Computed values

According to DD-r²SCAN, the vacancy–nitrogen complex (V<sub>In</sub>–N<sub>O</sub>) in indium gallium zinc oxide (space group P2/m) (cation-ordered supercell, global-minimum configuration found per charge state) (remark: the supercell may bias an open shell's anisotropy; not checked against measurements) has a lowest eigenvalue of the elastic dipole tensor in charge state +1, with the Fermi level at the VBM (positive for lattice expansion) of -4.9 eV, a second-largest principal value of the elastic dipole tensor P<sub>ij</sub> at q = +1 with the Fermi level at the valence band edge (positive sign for expansion) of 6.5 eV and a largest principal value of the elastic dipole tensor in charge state +1 with the Fermi level at the VBM (positive for lattice expansion) of 13.0 eV.

At the r2SCAN meta-GGA level, the magnesium–boron complex (Mg<sub>Al</sub>–B<sub>Al</sub>) in 2H-aluminium nitride (lowest-energy configuration for each charge state) (remark: not checked against measurements) shows a lowest principal elastic dipole moment at charge 0 (positive sign: defect expands the lattice) of -2.9 eV, a middle principal value of the elastic dipole tensor P<sub>ij</sub> at q = 0 (positive = expands the crystal) of -2.6 eV and a P<sub>1</sub> in the 0 charge state (elastic dipole principal values ordered P<sub>1</sub> ≥ P<sub>2</sub> ≥ P<sub>3</sub>, positive for dilatation of the crystal) of 7.3 eV.

At the DFT (PBEsol) level, Pd on Mo's site in α-MoSi2 (space group I4/mmm) (remark: not checked against measurements) shows a P<sub>min</sub>, lowest principal value of the elastic dipole tensor P<sub>ij</sub> (P > 0 for expansion) of 1.0 eV, an intermediate eigenvalue of the elastic dipole tensor (positive for lattice expansion) of 3.9 eV and a largest principal value of the elastic dipole tensor (positive for lattice expansion) of 3.9 eV.

According to r2SCAN meta-GGA, an oxygen divacancy (V<sub>O</sub>–V<sub>O</sub>) in alpha-quartz silicon(IV) oxide (lowest-energy configuration for each charge state) (remark: not checked against measurements) has a lowest principal elastic dipole moment at charge 0 (positive sign: defect expands the lattice) of -11.2 eV, a middle principal value of the elastic dipole tensor P<sub>ij</sub> at q = 0 (positive = expands the crystal) of -3.8 eV and a P<sub>1</sub> in the 0 charge state (elastic dipole principal values ordered P<sub>1</sub> ≥ P<sub>2</sub> ≥ P<sub>3</sub>, positive for dilatation of the crystal) of 0.8 eV.

At the HSE06 hybrid DFT level, interstitial F next to interstitial O in diamond-cubic Ge (space group Fd-3m) (in its lowest form at each charge) shows a lowest eigenvalue of the elastic dipole tensor in charge state -1, with the Fermi level at the VBM (positive for lattice expansion) of 3.1 eV, a second-largest principal value of the elastic dipole tensor P<sub>ij</sub> at q = -1 with the Fermi level at the valence band edge (positive sign for expansion) of 4.2 eV and a largest principal value of the elastic dipole tensor in charge state -1 with the Fermi level at the VBM (positive for lattice expansion) of 15.5 eV.

At the HSE06 hybrid DFT level, the carbon–carbon complex (C<sub>O</sub>–C<sub>O</sub>) in ferroelectric orthorhombic hafnium(IV) oxide (lowest-energy configuration for each charge state) (remark: not checked against measurements) shows a lowest eigenvalue of the elastic dipole tensor in charge state +2, with the Fermi level at the VBM (positive for lattice expansion) of -0.6 eV, a second-largest principal value of the elastic dipole tensor P<sub>ij</sub> at q = +2 with the Fermi level at the valence band edge (positive sign for expansion) of 11.9 eV and a largest principal value of the elastic dipole tensor in charge state +2 with the Fermi level at the VBM (positive for lattice expansion) of 25.5 eV.

At the DFT (PBEsol) level, the antimony interstitial in carbon (space group Fd-3m) (in the lowest-lying minimum on its diffusion path) (remark: a rival form or path lies close; the same calculation in r2SCAN missed its lab check) shows a lowest principal elastic dipole moment at charge 0 (positive sign: defect expands the lattice) of 61.7 eV, a middle principal value of the elastic dipole tensor P<sub>ij</sub> at q = 0 (positive = expands the crystal) of 64.1 eV and a P<sub>1</sub> in the 0 charge state (elastic dipole principal values ordered P<sub>1</sub> ≥ P<sub>2</sub> ≥ P<sub>3</sub>, positive for dilatation of the crystal) of 110.1 eV.

According to HSEsol, the magnesium–fluorine complex (Mg<sub>Al</sub>–F<sub>O</sub>) in α-aluminum(III) oxide (lowest-energy configuration for each charge state) (remark: not checked against measurements) has a lowest principal elastic dipole moment at charge 0 (positive sign: defect expands the lattice) of 5.7 eV, a middle principal value of the elastic dipole tensor P<sub>ij</sub> at q = 0 (positive = expands the crystal) of 7.1 eV and a P<sub>1</sub> in the 0 charge state (elastic dipole principal values ordered P<sub>1</sub> ≥ P<sub>2</sub> ≥ P<sub>3</sub>, positive for dilatation of the crystal) of 10.1 eV.

At the DD-r²SCAN level, Co on B's site in BN (space group F-43m) (in its lowest form at each charge) (remark: not checked against measurements) shows a lowest eigenvalue of the elastic dipole tensor in charge state +1, with the Fermi level at the VBM (positive for lattice expansion) of 15.4 eV, a second-largest principal value of the elastic dipole tensor P<sub>ij</sub> at q = +1 with the Fermi level at the valence band edge (positive sign for expansion) of 15.8 eV and a largest principal value of the elastic dipole tensor in charge state +1 with the Fermi level at the VBM (positive for lattice expansion) of 27.2 eV.

According to r2SCAN meta-GGA, the molybdenum interstitial in alpha-gallium mononitride (lowest-energy configuration for each charge state) (remark: not checked against measurements) has a lowest eigenvalue of the elastic dipole tensor in charge state +3, with the Fermi level at the VBM (positive for lattice expansion) of 16.2 eV, a second-largest principal value of the elastic dipole tensor P<sub>ij</sub> at q = +3 with the Fermi level at the valence band edge (positive sign for expansion) of 28.0 eV and a largest principal value of the elastic dipole tensor in charge state +3 with the Fermi level at the VBM (positive for lattice expansion) of 29.4 eV.

According to DD-r²SCAN, the hydrogen–boron complex (H<sub>i</sub>–B<sub>Si</sub>) in 4H-carborundum (space group P6<sub>3</sub>mc) (lowest-energy configuration for each charge state) (remark: not checked against measurements) has a lowest eigenvalue of the elastic dipole tensor in charge state -1, with the Fermi level at the VBM (positive for lattice expansion) of -8.9 eV, a second-largest principal value of the elastic dipole tensor P<sub>ij</sub> at q = -1 with the Fermi level at the valence band edge (positive sign for expansion) of -8.9 eV and a largest principal value of the elastic dipole tensor in charge state -1 with the Fermi level at the VBM (positive for lattice expansion) of 15.9 eV.

At the HSE06 hybrid DFT level, a ruthenium-on-germanium substitution in rutile germanium(IV) oxide (lowest-energy configuration for each charge state) (remark: the supercell may bias an open shell's anisotropy; not checked against measurements) shows a lowest principal elastic dipole moment at charge 0 (positive sign: defect expands the lattice) of 3.3 eV, a middle principal value of the elastic dipole tensor P<sub>ij</sub> at q = 0 (positive = expands the crystal) of 6.3 eV and a P<sub>1</sub> in the 0 charge state (elastic dipole principal values ordered P<sub>1</sub> ≥ P<sub>2</sub> ≥ P<sub>3</sub>, positive for dilatation of the crystal) of 11.7 eV.

According to DD-r²SCAN, the vacancy–nitrogen complex (V<sub>In</sub>–N<sub>P</sub>) in zinc blende indium monophosphide (lowest-energy configuration for each charge state) has a lowest eigenvalue of the elastic dipole tensor in charge state -2, with the Fermi level at the VBM (positive for lattice expansion) of -17.0 eV, a second-largest principal value of the elastic dipole tensor P<sub>ij</sub> at q = -2 with the Fermi level at the valence band edge (positive sign for expansion) of -13.5 eV and a largest principal value of the elastic dipole tensor in charge state -2 with the Fermi level at the VBM (positive for lattice expansion) of -7.6 eV.

At the r2SCAN meta-GGA level, a nickel substitutional in diamond cubic elemental silicon (lowest-energy configuration for each charge state) (remark: the spin is unsure) shows a lowest eigenvalue of the elastic dipole tensor in charge state -1, with the Fermi level at the VBM (positive for lattice expansion) of -11.3 eV, a second-largest principal value of the elastic dipole tensor P<sub>ij</sub> at q = -1 with the Fermi level at the valence band edge (positive sign for expansion) of -5.4 eV and a largest principal value of the elastic dipole tensor in charge state -1 with the Fermi level at the VBM (positive for lattice expansion) of 2.4 eV.

According to r2SCAN meta-GGA, a copper-on-indium substitution in cubic diindium trioxide (lowest-energy configuration for each charge state) (remark: the supercell may bias an open shell's anisotropy; not checked against measurements) has a lowest eigenvalue of the elastic dipole tensor in charge state -1, with the Fermi level at the VBM (positive for lattice expansion) of -6.9 eV, a second-largest principal value of the elastic dipole tensor P<sub>ij</sub> at q = -1 with the Fermi level at the valence band edge (positive sign for expansion) of -2.9 eV and a largest principal value of the elastic dipole tensor in charge state -1 with the Fermi level at the VBM (positive for lattice expansion) of -0.7 eV.

At the DFT (PBEsol) level, C on N's site next to a vacancy of N in rock-salt ZrN (space group Fm-3m) (in the lowest form on its migration path) (remark: a rival form or path lies close; not checked against measurements) shows a P<sub>min</sub>, lowest principal value of the elastic dipole tensor P<sub>ij</sub> (P > 0 for expansion) of 3.6 eV, an intermediate eigenvalue of the elastic dipole tensor (positive for lattice expansion) of 3.6 eV and a largest principal value of the elastic dipole tensor (positive for lattice expansion) of 3.7 eV.